Calculated properties

r2SCAN+rVV10 run on free-standing Hf0.5Zr0.5O2 slab (parent phase: monoclinic P21/c, orientation: (001), cation layers: 6), Hf/Zr alternating planes, 2×1 cell, bare surfaces, 2 Sm_Hf and 1 V_O per 53 Å² cell, dopants in the central layers (remark: not checked against measurements; includes a rearrangement of a face) finished: Sm doping energy relative to bixbyite Sm2O3 as reactant and monoclinic HfO2 as product = 0.423 eV per Sm
one-shot HSE06 on r2SCAN+rVV10 orbitals and geometries run on anatase TiO2 (101) (bulk I41/amd, free-standing slab, 6 cation layers), 2×1 surface cell, unpassivated surfaces, 2 Sm_Ti and 1 V_O per 39 Å² supercell, dopants in the first (outermost) cation layer (remark: not checked against measurements) finished: solution energy (taking up bixbyite Sm2O3 and giving off rutile TiO2) = 0.672 eV per Sm